First-principles data

Compound; Symmetry; System; Theory; Remark; Result
Fe₅Pt₂PdNi₂ intermetallic; P4mm, no. 99; -; LAK; -; "density of electronic states g(E) within roughly 0.4 eV on either side of the Fermi level 0.622 states/eV per atom; spin polarization P close to the Fermi level -60.73 %; largest atomic spin magnetic moment 3.282 μB"
Pt₂Co₅Rh₃Ni₆ intermetallic; C2, no. 5; -; SevenNet-0 (machine-learned potential); -; B_0 220 GPa
Au₂Ag₂SnBi intermetallic; I4mm, no. 107; (1 0 0) surface plane, 6.2 Å thick layer; SG4; doubtful: it includes the strain energy of another functional's geometry; γ_surf 0.81 J/m²
PtCd4; I4/m; -; r2SCAN+D3(BJ); -; density of electronic states g(E) within roughly 0.4 eV on either side of the Fermi level 0.244 states/eV per atom
Fr₂MoOCl₅; I4mm, no. 107; -; HSEsol; -; largest atomic spin magnetic moment 0.478 μB
SrAu₂Ga₂Sn intermetallic; P3̄m1, no. 164; (112̄0) surface plane, 9.0 Å thick layer; r2SCAN; -; γ_surf 0.64 J/m²
ordered Sc₂PSe₀.₂₅S₀.₇₅; Fmm2, no. 42; -; HSE06; -; computed bandgap 0.00 eV
barium bismuth oxide (Ba₅Bi₃O); Fmmm, no. 69; neutral missing Bi atom (site 3 of 3), 36 atoms/cell; PBEsol; -; density of electronic states g(E) within roughly 0.4 eV on either side of the Fermi level 0.200 states/eV per atom
PtPd2Te4Se2; Cm; Cl substituting for Se (next to 3 Pd), 1 in 6; HSEsol; doubtful: the average over energy may be far from the value at the Fermi level itself, and can even change the other way; density of electronic states g(E) within roughly 0.4 eV on either side of the Fermi level 0.273 states/eV per atom
Ti6NO2; P-31m; -; SCAN+rVV10; -; density of electronic states g(E) within roughly 0.4 eV on either side of the Fermi level 0.632 states/eV per atom
ordered In₀.₂Ga₀.₂Al₀.₆P; R3m, no. 160; (112̄0) surface plane, 7.8 Å thick layer; LAK; doubtful: it includes the strain energy of another functional's geometry; γ_surf 0.91 J/m²
strontium calcium manganese oxide (SrCaMnO₄); I4mm, no. 107; neutral missing Sr atom, 28 atoms/cell; HSE06; -; "computed largest gap near E_F 1.326 eV; computed electronic gap between occupied and empty levels 0.402 eV; M_tot per cell 0.000 μB; largest atomic spin magnetic moment 2.623 μB"